First-principles data

r²SCAN+rVV10 gives Si19.4Ge8.7Zn4.2Ti2.4O65.3 glass (remark: a learned potential made the glass) a mass per unit volume of 2.89 g cm⁻³.

r²SCAN+rVV10 predicts that Hf27.3Nb5.2O67.5 glass (remark: a learned potential made the glass) has a density (d) of 8.621 g cm⁻³, an elastic modulus of 144.447 GPa, an average cation coordination of 6.352, a mean bond distance of 2.092 angstrom and a ΔE_form of -3.572 eV atom⁻¹.

r²SCAN+rVV10 predicts that Si25.4B5.8Ge3.1O65.7 glass (remark: a learned potential made the glass) has a density (d) of 2.287 g cm⁻³, an elastic modulus of 57.127 GPa, an average cation coordination of 3.822, a mean bond distance of 1.597 angstrom and a ΔE_form of -2.791 eV atom⁻¹.

r²SCAN+rVV10 gives Si–Al–O–N glass (27.4 at.% Si, 12.9 at.% Al, 30.4 at.% O and 29.2 at.% N) (remark: a learned potential made the glass) a mass per unit volume of 2.91 g cm⁻³.

a learned potential gives Si18.2Y9.5Sc8.7O63.6 glass a mass per unit volume of 3.447 g cm⁻³, a number density (ρN) of 75.169 atoms/nm³ and a mean coordination of the cations of 5.122.

a learned potential gives Si–Ti–O–N glass (33.1 at.% Si, 3.3 at.% Ti, 45.2 at.% O and 18.4 at.% N) a mass per unit volume of 2.586 g cm⁻³, a number density (ρN) of 75.310 atoms/nm³ and a mean coordination of the cations of 4.045.

r²SCAN+rVV10 predicts that GaGeS glass (atomic ratio Ga:Ge:S = 16:50:34) (remark: a learned potential made the glass) has a density (d) of 4.287 g cm⁻³, an elastic modulus of 65.914 GPa, a mean coordination of 3.490, a mean bond distance of 2.403 angstrom and a ΔE_form of -0.190 eV atom⁻¹.

DFT-r2SCAN predicts that ZrTiB glass (atomic ratio Zr:Ti:B = 63:15:22) (remark: a learned potential made the glass) has a density (d) of 6.002 g cm⁻³, a mean coordination of 11.697, a mean bond distance of 2.955 angstrom and a ΔE_form of -0.115 eV atom⁻¹.

r²SCAN+rVV10 gives In21Sn11.2Si2.2W1.8O63.8 glass (remark: a learned potential made the glass) a density (d) of 6.614 g cm⁻³, an elastic modulus of 112.554 GPa, an average cation coordination of 5.650, a mean bond distance of 2.093 angstrom and a ΔE_form of -1.888 eV atom⁻¹.

DFT-r2SCAN predicts that FeCrB glass (atomic ratio Fe:Cr:B = 59:9:32) (remark: a learned potential made the glass) has a mass per unit volume of 7.01 g cm⁻³.

r²SCAN+rVV10 gives Sn22.4Al13.1O64.5 glass (remark: a learned potential made the glass) a density (d) of 5.582 g cm⁻³, an elastic modulus of 137.012 GPa, an average cation coordination of 5.447, a mean bond distance of 1.987 angstrom and a ΔE_form of -2.216 eV atom⁻¹.

r²SCAN+rVV10 predicts that Si–Al–O–N glass (31 at.% Si, 8.7 at.% Al, 30.7 at.% O and 29.5 at.% N) (remark: a learned potential made the glass) has a density (d) of 2.826 g cm⁻³, an elastic modulus of 168.093 GPa, an average cation coordination of 4.047, a mean bond distance of 1.724 angstrom and a ΔE_form of -1.983 eV atom⁻¹.

r²SCAN+rVV10 gives amorphous Y35Al25Zr23Hf17 oxide (remark: a learned potential made the glass) a density (d) of 5.606 g cm⁻³, an elastic modulus of 123.786 GPa, an average cation coordination of 5.982, a mean bond distance of 2.131 angstrom and a ΔE_form of -3.643 eV atom⁻¹.

DFT-r2SCAN gives ZrNi glass (atomic ratio Zr:Ni = 66:34) (remark: a learned potential made the glass) a mass per unit volume of 7.13 g cm⁻³.

a learned potential gives GeSe glass (atomic ratio Ge:Se = 32:68) a mass per unit volume of 3.887 g cm⁻³, a number density (ρN) of 30.422 atoms/nm³ and a mean coordination number ⟨r⟩ of 2.646.

r²SCAN+rVV10 gives In18.6Sn17.9O63.6 glass (remark: a learned potential made the glass) a density (d) of 6.808 g cm⁻³, an elastic modulus of 120.962 GPa, an average cation coordination of 5.755, a mean bond distance of 2.112 angstrom and a ΔE_form of -1.771 eV atom⁻¹.